According to AM05, the Fe1 Ni1 Pt2 (100) surface (I4̄m2) (9.3 Å film) has a WF of 4.79 eV.

At the rVV10 level, a neutral Rb-on-Cs antisite (Rb_Cs) in ordered Cs₀.₂₅Rb₀.₂₅K₀.₅Cl (P2/m) (32-atom cell) shows a computed width of the largest electronic gap close to EF of 4.499 eV and a computed ε(lowest unoccupied) − ε(highest occupied) of 4.499 eV.